Calculated properties

LaGaP (No. 12)
functional: r²SCAN+rVV10
unscreened Drude plasma energy: 4.60 eV
lowest bare plasma energy over all polarisations: 2.64 eV
first (lowest) plasmon energy: 13.39 eV
absorptance averaged over the solar spectrum in the opaque limit: 49 %
daylight transmittance of a 10 nm film: 54 %
width of the hyperbolic frequency range: 0.41 eV

Sc2NiIr3 (No. 166)
functional: r2SCAN meta-GGA
electronic density of states at the Fermi level N(EF): 0.74 per eV per atom